Pb on Ga's site in wurtzite GaN in P63mc (charge +1) was studied in r2SCAN meta-GGA, where its on-site force constant of Pb along the softest direction equals 21.3 eV/Å², its on-site IFC of Pb (intermediate axis) equals 22.4 eV/Å² and its on-site spring constant k_max of lead in the direction of greatest stiffness equals 22.4 eV/Å².

Pb on Al's site in wurtzite AlN in P63mc (charge -1) was studied in GGA-PBEsol, where its on-site force constant of Pb along the softest direction equals 14.8 eV/Å², its on-site IFC of Pb (intermediate axis) equals 14.9 eV/Å² and its on-site spring constant k_max of lead in the direction of greatest stiffness equals 14.9 eV/Å².